{"formula": "Ti3F6Br2Cl4", "sg": "C2/m", "xc": "PBE+D3(BJ)", "remark": "doubtful: the cell and its end members may not have kept one structure", "energy of mixing from TiF2Cl2 and TiF2Br2 in the Cmmm structure [meV/atom]": 0.185}
{"formula": "Ti3F6Br4Cl2", "sg": "C2/m", "xc": "optB88-vdW", "remark": "doubtful: the cell and its end members may not have kept one structure", "energy of mixing from TiF2Cl2 and TiF2Br2 in the Cmmm structure [meV/atom]": -0.397}